Computed values

crystal	symmetry	case	method	remark	result
intermetallic Ag2Au	Cmcm, #63	-	HSE	-	density of states within about 0.2 eV of the Fermi level 0.236 states/eV per atom
ordered W0.375Mo0.625	P4mm, #99	-	HSE	doubtful	density of states within about 0.2 eV of the Fermi level 0.400 states/eV per atom
intermetallic Pt2Pd3	I4/mmm, #139	ε_biax = +0.5% in the (110) plane	HSE	-	density of states within about 0.2 eV of the Fermi level 1.331 states/eV per atom; energy relative to the unstrained cell 0.145 meV/atom; mean in-plane stress, positive in tension 0.436 GPa
intermetallic Mo7Ir	Pm-3, #200	-	GGA-PBEsol	doubtful	density of states within about 0.2 eV of the Fermi level 0.726 states/eV per atom